Q: What does rigid-ion Morse (force field) give for thortveitite-type Sc2Ge2O7 in C2/m (-1.5% biaxial strain in the (100) plane)?
A: The softest optical mode frequency at q = 0 (negative if unstable) is 133.0 cm-1.

Q: What does DFT-r2SCAN give for CaIn2O4 in Fd-3m (-1.2% biaxial strain in the (001) plane)?
A: The cell volume per atom is 14.2 A^3/atom.

Q: What does BEEF-vdW give for Sc4As3Se in Pm-3m, #221?
A: The density of states within about 0.2 eV of the Fermi energy is 0.249 states/eV per atom, the isotropic shear modulus μ (Hill approximation) is 55.01 GPa, the E_Hill is 134.8 GPa, the stiffness matrix element C11 is 187.2 GPa, the stiffness matrix element C12 is 29.12 GPa and the stiffness matrix element C44 is 43.00 GPa.

Q: What does MACE-MPA-0 (machine-learned potential) give for LiSc2TaO6 in R3 (+1.5% biaxial strain in the (0001) plane)?
A: The cell volume per atom is 12.2 A^3/atom.

Task: estimate the PET-OMAD-S (machine-learned potential) result for Mg2CaSb2 in P-3m1, #164 (8 GPa) (remark: without LO-TO splitting).
Answer: highest Γ-point phonon frequency 289 cm-1

Q: What does SCAN+rVV10 give for Ti3Co2PtGe3 in R32?
A: The density of states within about 0.4 eV of the Fermi energy is 0.502 states/eV per atom, the spin polarization near the Fermi level is -7.55 % and the largest atomic spin magnetic moment is 1.010 Bohr magnetons.

Q: What does DFT-PBEsol give for Mn3VNb2 in P4/mmm, #123 (+1% equibiaxial strain in (110))?
A: The density of states within about 0.2 eV of the Fermi energy is 0.380 states/eV per atom, the strain-induced change in total energy is 3.004 meV atom⁻¹ and the ⟨σ∥⟩ (tension positive) is 3.604 GPa.

Task: estimate the SCAN result for AuCaBaP in F-43m, #216.
Answer: cell volume per atom 26.9 A^3/atom